Al3Si5N9O in Pbcm / SevenNet-0 (machine-learned potential) / formation energy from the elements -1.14 eV/atom
MgZr$_4$N$_5$ in I4/m, tetragonal / r²SCAN+rVV10 / formation energy from the elements -1.91 eV/atom
LuMoN$_2$ in R$\bar{3}$m, rhombohedral / WC (remark: doubtful: it includes the strain energy of another functional's geometry) / formation energy from the elements -1.14 eV/atom
Mn$_4$C$_2$PSe in P$\bar{6}$m2, hexagonal / MACE-MPA-0 (machine-learned potential) / formation energy from the elements -0.13 eV/atom
ZrTaSTe$_3$ in P3m1, trigonal / rVV10 / formation energy from the elements -0.69 eV/atom
AgS$_2$TaO$_7$ in Cmcm, orthorhombic / r²SCAN+D3(BJ) / formation energy from the elements -1.69 eV/atom
Cd$_4$AtI$_7$ in Cm, monoclinic / HSE06 (remark: doubtful: it includes the strain energy of another functional's geometry) / formation energy from the elements -0.79 eV/atom
V$_2$CS in P6$_3$/mmc, hexagonal / HSE06 / formation energy from the elements -0.87 eV/atom
CrGaF6 in P3 / r2SCAN / formation energy from the elements -2.98 eV/atom
VRh in P4/mmm / optB88-vdW (remark: doubtful: it includes the strain energy of another functional's geometry) / formation energy from the elements -0.37 eV/atom
Nb7Si in I4/mmm / PBEsol / formation energy from the elements -0.11 eV/atom
CdIrLi2 in I4/mmm / LAK (remark: doubtful: it includes the strain energy of another functional's geometry) / formation energy from the elements -0.08 eV/atom
Co$_5$Ni$_3$ in I$\bar{4}$m2, tetragonal / r2SCAN / formation energy from the elements -0.03 eV/atom
HfW$_4$Si$_3$C$_8$ in P3m1, trigonal / MS-B86bl / formation energy from the elements 0.37 eV/atom
rock-salt NpN / PBEsol / formation energy from the elements -1.06 eV/atom; vs expt.: formation enthalpy = -305 kJ/mol (298.15 K, assessed value, from vaporisation data near 2000 K, vapour pressure measurements)
Pt$_5$Cu in Amm2, orthorhombic / TPSS (remark: doubtful: it includes the strain energy of another functional's geometry) / formation energy from the elements 0.00 eV/atom